Simulation summary

Task: estimate the LAK result for F_i in an m-ZrO₂(010) stack between TiN(001) electrodes with 5.5 O/nm² in excess (in m-ZrO₂, 10.8 Å from the electrode surface plane at interface 1, areal density 9.2×10¹³ cm⁻²) (remark: one site in one model; only one void was searched; not checked against measurements).
Answer: ΔEf at the gate-electrode Fermi level, F₂ molecules as reference -2.43 eV

Q: What does r2SCAN with semicore states give for an O atom (bonded to 3 In at 2.01 to 2.13 Å) in low-density amorphous structure of InGaZnO₄ at 4.75 grams per cubic centimetre (melt-quench model no. 6, without defects) (remark: such values missed their lab check; a learned potential made the glass)?
A: The nuclear quadrupole coupling constant C_Q of ¹⁷O is 4.43 MHz.

Task: estimate the scalar-relativistic MP2 result for the Ge–Rh pair (neutral atoms, isolated) (lowest electronic state found, head-on collision, vs. center-of-mass energy) (remark: not checked against measurements; far from CCSD(T), as second order isn't enough).
Answer: turning-point distance for a collision energy of 1 eV 1.648 angstrom, turning-point distance for a collision energy of 3 eV 1.599 angstrom and turning-point distance for a collision energy of 10 eV 1.485 angstrom

Task: estimate the r2SCAN with HSE06 band edges result for Mg_{Ta} in orthorhombic Ta₃N₅ (8f Wyckoff site, 6 N neighbours, mean distance 2.09 Å).
Answer: E(+/0) - E_VBM 0.92 eV and E_CBM - E(+/0) 1.35 eV

Task: estimate the r2SCAN+rVV10 result for a C atom (bonded to H and 2 C, and to Si of the surface) of intact adsorbed pyridine on pristine NiSi(010) in the Pnma setting with b as the smallest lattice parameter (areal coverage of 0.89 per square nanometer) (remark: the thin slab distorts; the surface is metastable, as it has a lower form).
Answer: d(C–H) 1.09 angstrom, shortest C–C bond 1.40 angstrom, longest C–C bond 1.48 angstrom, C(adsorbate)-Si(surface) bond distance 2.15 angstrom and height above the topmost non-hydrogen atom of the adsorbate-free surface 2.1 angstrom

Task: estimate the LAK on r2SCAN geometries result for a Zn atom (bonded to 4 O at 1.94 to 2.06 Å) in amorphous In-Ga-Zn oxide (In:Ga:Zn = 1:3:6) (defect-free, quenched sample 1) (remark: such values missed their lab check; a learned potential made the glass).
Answer: QCC C_Q for Zn-67 -19.0 MHz

Q: What does HSE06 give for a nearest-neighbor Si_{Al}–V_{N} pair in wurtzite AlN (global-minimum configuration found for each charge state) (remark: its two charges lie on unlike sites or axes; not checked against measurements)?
A: The CTL (+1/0) referenced to the valence band edge, cell volume changed hydrostatically by -1.5% is 3.745 eV, the CTL (+1/0) referenced to the valence band edge, cell volume changed hydrostatically by +1.5% is 3.734 eV, the (+1/0) charge transition level above the VBM at -2% biaxial strain in the (001) plane is 3.437 eV, the (+1/0) charge transition level above the VBM at +2% biaxial strain in the (001) plane is 4.046 eV, the CTL (+1/0) from the valence band edge at -1% strain, [100] uniaxial loading, most favourable orientation is 3.744 eV and the CTL (+1/0) from the valence band edge at +1% strain, [100] uniaxial loading, most favourable orientation is 3.827 eV.

Q: What does RPBE ΔSCF on r2SCAN+rVV10 geometries give for an N atom (in N2; bonded to N) of reacted N2O (split into N2 (on Ru) and O (on Ru)) on adsorbate-free Ru(0001) (areal coverage of 0.99 per square nanometer) (remark: other products may be lower)?
A: The N 1s core-level binding energy relative to EF (calibrated against one experimental peak) is 398.57 eV.

Task: estimate the RPBE//r2SCAN+rVV10 result for the reaction SiMe3(NHSiMe3) → C6H18NSi2* + H* (by C-H scission; SiMe3(NHSiMe3) = hexamethyldisilazane) on bare W(110) (1.13 nm² cell) (remark: r2SCAN+rVV10 missed its lab check on barriers).
Answer: activation barrier from the adsorbed state 0.56 eV and ΔE‡ relative to the separated reactants 1.64 eV

Task: estimate the PBE0-D3(BJ)//ωB97X-D3(BJ) result for gaseous AlOCl (name: chlorooxoaluminium) (remark: not checked against measurements).
Answer: vertical ionization energy 10.07 eV, adiabatic ionisation energy 9.81 eV, EA_v 1.03 eV, EA (adiabatic) 1.78 eV and VDE of the anion 2.62 eV

Q: What does r2SCAN give for Si (Fd-3m) with C on 1.85% of the Si sites (9.2×10²⁰ cm⁻³) (periodic array of neutral dopants, at the undoped r2SCAN lattice) (remark: not checked against measurements)?
A: The calculated band gap change due to dopant-induced lattice strain alone is -0.036 eV.

Task: estimate the ωB97M-V//ωB97X-D3(BJ) result for the gas-phase dissociation TiCpCl⁺ → TiCp + Cl⁺ (remark: not checked against measurements; a ground state's spin is unsure).
Answer: E_diss at 0 K 11.72 eV

Q: What does r2SCAN-D4/SMD//B3LYP-D4 give for the Si(OH)₃-OSiH₃ + HF₂⁻ + NH₄⁺ reaction (aqueous, Si-O cleavage, SiO₂ cluster model) (reactants plus 3 explicit H2O, preformed etchant complex conc. 1 M, associative mechanism) (remark: this method missed its lab check)?
A: The Gibbs free energy of the reactant complex relative to the separated reactants at 25 °C is 1.9 kJ/mol, the ΔG‡(TS1) vs. separated reactants (Si–F formation, 25 °C) is 42.8 kJ/mol, the Gibbs free energy of the first intermediate (adduct) relative to the separated reactants at 25 °C is 28.8 kJ/mol, the Gibbs free energy change from the separated reactants to the second intermediate, an adduct, at 25 °C is 30.3 kJ/mol, the Gibbs free energy of TS3 (Si-O bond cleavage) relative to the separated reactants at 25 °C is 35.3 kJ/mol and the ΔG(separated reactants → product complex) at 25 °C is 2.2 kJ/mol.

Q: What does transition-state theory on r2SCAN+rVV10 give for the reaction O-H* + MoOCl4 → O-MoOCl3* + HCl at a full inhibitor layer of bis(dimethylamino)dimethylsilane (bound by SiMe2(NMe2)2 + H* → SiC4H12N* + C2H7N; 2.1 per nm²) on amorphous SiO2 with 4.1 OH per nm² (1.45 nm² cell, gas at 10 Pa) (remark: not checked against measurements; one patch of a glass that a learned potential made; the adsorbed precursor is ionized, so this holds only at about one per cell; the slab has a lower form; with estimated vibrations)?
A: The log10 of the net rate per site in s⁻¹ at 250 °C, for this reaction in the absence of competing ones is -3.4, the log10 of the net rate per site in s⁻¹ at 400 °C, for this reaction in the absence of competing ones is -2.9 and the log10 of the net rate per site in s⁻¹ at 550 °C, for this reaction in the absence of competing ones is -2.5.

Task: estimate the r2SCAN result for Ti on Ru's site in amorphous Ru37Ta37N26 (mean over sites) (remark: not checked against measurements; a learned potential made the glass; only 1 site gave a value; sites were chosen for an easy hop of the host's atom).
Answer: jump barrier into an adjacent ruthenium vacancy 0.74 eV

Q: What does harmonic transition-state theory on r2SCAN+rVV10//rev-vdW-DF2 give for C₂H₂(ads) → 2 CH(ads) on NiAl(110) with Al/Ni termination (remark: the same calculation in rev-vdW-DF2 missed its lab check on barriers)?
A: The log₁₀ of the forward rate constant kf (s⁻¹) at 200 °C is -3.0, the log₁₀ of the forward rate constant kf (s⁻¹) at 300 °C is -0.2, the log₁₀ of the forward rate constant kf (s⁻¹) at 400 °C is 1.8, the log10 kb (s⁻¹ per site, unit coverages) at 300 °C is 3.7 and the log10 of the reactive sticking probability at 300 °C is 0.0.

Task: estimate the optB88-vdW//rev-vdW-DF2 result for H atom transfer from adsorbed COH to the Al-terminated RuAl(100) surface, leaving CO* (remark: the same calculation in rev-vdW-DF2 missed its lab check).
Answer: activation energy (Ea) relative to the adsorbed reactant state 0.92 eV

Q: What does RPBE//rev-vdW-DF2 give for SiClCH2CHCH2 adsorbed on Si-terminated IrSi(011) (axes b < a < c) (remark: the same calculation in rev-vdW-DF2 missed its lab check)?
A: The formation energy relative to CH₄(g), SiH₄(g), HCl(g) and H₂(g) is 1.56 eV.

Task: estimate the r2SCAN-D4/SMD//B3LYP-D4 result for CH₃C(O)OOH + Ge(GeH₃)₃(SiH₂OH) → CH₃COOH + Ge(GeH₃)₃(OSiH₂OH) (in water) (un-ionized molecules at 1 M in pure water, without explicit solvation) (remark: checked against only a few measurements).
Answer: ΔG of reaction (25 °C) -424.9 kJ/mol

Task: estimate the transition-state theory on r2SCAN+rVV10 result for the etch step (*N)2SiF2 + HF(g) → (*N)SiF3 + *NH (HF breaking the Si-N back bond; once the site has reacted with 1 HF) on amorphous Si3N4 with 4.3 NH2 and 4.3 NH per nm² (at the Si that starts bonded to F at 1.59, F at 1.61, N at 1.73 and N at 1.75 Å, whose 1.73 Å bond breaks, 1.16 nm² cell) (remark: this method missed its lab check on barriers; its edge-sharing tetrahedra may be unusually reactive; one patch of a glass that a learned potential made; one site of one small amorphous model; the surface is metastable, as it has a lower form).
Answer: log10 reaction rate (s⁻¹ per free site, from gas, 1 Torr, 25 °C) -10.3, log10 reaction rate (s⁻¹ per free site, from gas, 1 Torr, 250 °C) -4.8, log10 reaction rate (s⁻¹ per free site, from gas, 1 Torr, 600 °C) -1.9, log10 of the forward rate constant (s⁻¹) at 25 °C, starting from the adsorbed reactant -7.9, log10 of the forward rate constant (s⁻¹) at 250 °C, starting from the adsorbed reactant 0.8 and log10 of the forward rate constant (s⁻¹) at 600 °C, starting from the adsorbed reactant 5.4

Q: What does B2GP-PLYP-D3(BJ)//ωB97X-D3(BJ) give for the gas-phase dissociative ionization e⁻ + Hf(CH2SiMe3)Cl3 → Hf(CH2SiMe3)Cl2⁺ (rearranged) + Cl + 2 e⁻ (remark: not checked against measurements)?
A: The thermodynamic energy threshold E_thr at 0 K is 11.09 eV.

Task: estimate the r2SCAN + SOC + Boltzmann transport with a constant mean free path result for CaIr2B2 (space group Fddd) (r2SCAN structure, axes a < b < c) (remark: not checked against measurements).
Answer: relative resistivity change in a transverse magnetic field (orbital effect, averaged over three axes, B times mean free path of 100 T nm) 1.4 %, relative resistivity change in a transverse magnetic field (orbital effect, averaged over three axes, B times mean free path of 1000 T nm) 48 %, three-axis-averaged longitudinal orbital magnetoresistance at Bλ = 100 T·nm 0.59 % and three-axis-averaged longitudinal orbital magnetoresistance at Bλ = 1000 T·nm 12 %

Task: estimate the r2SCAN ΔSCF on r2SCAN+rVV10 geometries result for a C atom (in CH3O2; bonded to 2 H and 2 O) of reacted HCOOH (turned into CH3O2 (with H from the slab, on Si)) on Si₀.₅Ge₀.₅(100)-2×1 with 1 ML of H (one on every dimer atom) (areal coverage of 0.82 per square nanometer) (remark: not checked against measurements; one random arrangement of the alloy; other products may be lower).
Answer: C 1s XPS peak shift on the binding-energy scale (zero at C bonded to H and 2 O in gas-phase HCOOH) -3.22 eV, initial-state part of the C 1s shift (relative to C bonded to H and 2 O in gaseous HCOOH) -0.81 eV and final-state (screening) part of the C 1s shift (relative to C bonded to H and 2 O in gaseous HCOOH) -2.41 eV

Q: What does r2SCAN+rVV10 give for the reaction Si-Si + HF → Si-F + H-Si of one molecule with one Si-Si bond in SiN:H (Si-rich, amorphous, H content 13 at.%, model Si₅₂N₅₆H₁₆) (at one 2.34 Å bond picked as typical, with the attacked Si bonded to 3 N and 1 Si, and the leaving Si to 3 N and 1 Si at angles of 94°, 101° and 129° to the bond, at the transition state) (remark: the glass is a bond-switching model; other bonds change too; the highest of 2 saddles)?
A: The Bader charge on Si at the site of attack is 2.76 e, the q_Bader(leaving Si) is 2.64 e, the partial charge (Bader) on the molecule's F is -0.75 e and the partial charge (Bader) on the transferred H is -0.18 e.

Q: What does DD-PBE0 give for fluorine incorporated in place of oxygen in an amorphous In-Ga-O network (In-to-Ga ratio of 3 to 1) (O site originally coordinated by Ga (1.91 Å) and three In (2.20, 2.21 and 2.33 Å)) (remark: a learned potential made the glass; not checked against measurements; one site in one model)?
A: The E_CBM - E(+/−) is -0.48 eV.

Q: What does LDA give for HfO₂:Ni (Pca2₁, 3.12% cation-site substitution, 1.56% of O sites vacant for charge balance) (stress-free cell, one SQS of composition Hf₃₁NiO₆₃, uniform +P to -P reversal, polar ↔ spacer layers) (remark: the same calculation in r2SCAN+rVV10 missed its lab check; another path to the same state is lower; real films switch at far lower fields)?
A: The ideal coercive field from the steepest point of the switching energy profile, forward is 23.0 MV/cm and the intrinsic coercive field from the maximum slope of the switching path, backward is 19.5 MV/cm.

Task: estimate the r2SCAN result for O at a vacancy trap on the Pd sublattice of hexagonal Pd₂Si (space group P6̄2m) (lowest-energy Pd site, O coordinated to 2 Si).
Answer: d_min(O-Si) 1.71 angstrom and O–vacancy distance (vacancy on the nearest ideal Pd site) 1.20 angstrom

Q: What does HSE06 on r2SCAN+rVV10 geometries give for a free-standing (110) slab of polar orthorhombic (Pca21) HfO₂ with 7 cation layers (polar c axis, bare surfaces) (remark: not checked against measurements; the k-mesh can miss a band edge)?
A: The χ (from bulk CBM, face with higher E_vac) is 0.88 eV and the electron affinity from the bulk CBM at the surface with the lower vacuum level is 0.75 eV.

Q: What does ωB97X-D3(BJ) give for gaseous ZnMe(SH)⁺ (doublet, cation of: methyl(sulfanyl)zinc)?
A: The zero-point energy is 1.205 eV, the minimum harmonic frequency ω_min is 58 cm⁻¹ and the maximum harmonic vibrational wavenumber is 3183 cm⁻¹.

Task: estimate the HSE06//r2SCAN+rVV10 result for the reaction HF(g) → HF(surface, split or whole) on fluorinated rutile SnO2(110), with 4.7 terminal F and 4.7 bridging F per nm², after adsorbing 0.8 HF per nm² (1.29 nm² cell) (remark: not checked against measurements; sensitive to the slab's thickness).
Answer: mean differential reaction energy over the range from zero to this coverage -0.25 eV

Task: estimate the ωB97X-D3(BJ) result for gaseous Ni(CO)(PMe3) (name: carbonyl(trimethylphosphine)nickel).
Answer: net atomic charge of nickel in the Hirshfeld scheme -0.20 e, net Hirshfeld charge on coordinated CO -0.09 e and Hirshfeld charge on the trimethylphosphine ligand 0.29 e

Q: What does ωB97X-D3(BJ) give for gaseous SbO2Br⁻ (doublet, anion of: bromodioxoantimony)?
A: The zero-point energy is 0.139 eV.